Computed values

According to r2SCAN+rVV10, C17H14ClNO5 in P-1 has an energy above hull (E_hull) of 272 meV per atom, an atomization energy per atom of 5.11 eV atom⁻¹ and a mass per unit volume of 1.50 g cm⁻³.

At the r2SCAN meta-GGA level, TiW2 in P-3m1 shows a number of electrons in occupied 3d states per Ti atom of 2.9, a titanium 3d band centre (filled states only, Fermi level at zero) of -1.70 eV, a number of electrons in occupied 5d states per W atom of 5.0 and a tungsten 5d band centre (filled states only, Fermi level at zero) of -2.38 eV.

At the r2SCAN meta-GGA level, Y3PdPt2InSn2 in Amm2 shows a number of electrons in occupied 5p states per Sn atom of 2.9 and a tin 5p band centre (filled states only, Fermi level at zero) of -3.04 eV.

According to r2SCAN meta-GGA, Ca3YAg4 in P4/mmm has a shear elastic modulus of 17.6 GPa, a modulus of elasticity in tension of 46.6 GPa, a lateral contraction ratio ν of 0.33, a mass per unit volume of 5.37 g cm⁻³, an inverse volume compressibility of 45.3 GPa and a Ranganathan–Ostoja-Starzewski anisotropy index of 0.18.